Computed values

crystal	space group	system	theory	remark	result
TaNb3N4	Pmm2	-	PET-MAD-S 1.6 (machine-learned potential)	doubtful: it relaxed to a cell whose proportions differ from the given one's by over 8%	frequency of the lowest Γ-point optical mode (negative values denote imaginary frequencies) 85.93 cm⁻¹
NbMoS₂Se₂	R3m, #160	-	GFN1-xTB (tight binding)	-	frequency of the lowest Γ-point optical mode (negative values denote imaginary frequencies) 18.27 cm⁻¹
Mg₃S₂Te	P3m1, #156	-	PBE	-	frequency of the lowest Γ-point optical mode (negative values denote imaginary frequencies) 46.99 cm⁻¹; average ε_∞ 4.691; direction-averaged n(0) 2.166
AuSn	P6₃/mmc, #194	keeping the PtSn lattice	CHGNet 0.3.0 (machine-learned potential)	doubtful: it relaxed to a cell whose proportions differ from the given one's by over 8%	frequency of the lowest Γ-point optical mode (negative values denote imaginary frequencies) 67.22 cm⁻¹
LiBeAs	P4/nmm, #129	+2% uniaxial deformation along [100]	LDA	-	frequency of the lowest Γ-point optical mode (negative values denote imaginary frequencies) 113.5 cm⁻¹
GaAl₂AsSb₂	Imm2, #44	under 6 GPa pressure	PET-OMat-S (machine-learned potential)	-	frequency of the lowest Γ-point optical mode (negative values denote imaginary frequencies) 50.95 cm⁻¹
InSc₃O₆	Cm, #8	-	MACE-MPA-0 (machine-learned potential)	-	frequency of the lowest Γ-point optical mode (negative values denote imaginary frequencies) 65.56 cm⁻¹
CrFeCoNi	Pmm2	-	MEAM (force field)	-	frequency of the lowest Γ-point optical mode (negative values denote imaginary frequencies) 84.43 cm⁻¹
Ru₅Rh₃	Im3̄m, #229	-	SevenNet-l3i5 (machine-learned potential)	-	frequency of the lowest Γ-point optical mode (negative values denote imaginary frequencies) -115.5 cm⁻¹
Cd₆S₅Se	P3m1, #156	-	PBEsol	-	frequency of the lowest Γ-point optical mode (negative values denote imaginary frequencies) 26.45 cm⁻¹
VS₂ (vanadium disulfide)	P3̄m1, #164	ε_biax = +2.4% in the (0001) plane	PBE+D3(BJ)	-	frequency of the lowest Γ-point optical mode (negative values denote imaginary frequencies) 226.4 cm⁻¹
Be₃In	P6̄m2, #187	keeping the Be₃Al lattice	MACE-MPA-0 (machine-learned potential)	doubtful: it relaxed to a cell whose proportions differ from the given one's by over 8%	frequency of the lowest Γ-point optical mode (negative values denote imaginary frequencies) 147.8 cm⁻¹
NiCl₂ (nickel chloride)	R3̄m, #166	keeping the NiBr₂ lattice	LDA	-	frequency of the lowest Γ-point optical mode (negative values denote imaginary frequencies) 169.7 cm⁻¹
K₄AsI	I4/mmm, #139	-	LDA	-	frequency of the lowest Γ-point optical mode (negative values denote imaginary frequencies) -62.45 cm⁻¹
LiAgClBr	P4/mmm, #123	(100) in-plane biaxial strain of +2.4%, no out-of-plane cell relaxation	PBE+D3	-	frequency of the lowest Γ-point optical mode (negative values denote imaginary frequencies) -139.6 cm⁻¹
Na₆SbBi	P6̄m2, #187	+1% uniaxial deformation along [0001]	PET-MAD-S 1.6 (machine-learned potential)	-	frequency of the lowest Γ-point optical mode (negative values denote imaginary frequencies) 37.31 cm⁻¹